{"formula": "G-phase Sc6Ni16Si7", "xc": "DFT (r2SCAN)", "incompressibility K [GPa]": 175}
{"formula": "Co2PdSn4", "sg": "R-3m", "xc": "DFT (r2SCAN)", "incompressibility K [GPa]": 105}
{"formula": "Bi3Mg2Nb3O14", "sg": "No. 166", "xc": "DFT (r2SCAN)", "incompressibility K [GPa]": 159}
{"formula": "Y2Bi2O7", "sg": "No. 227", "xc": "DFT (r2SCAN)", "incompressibility K [GPa]": 141}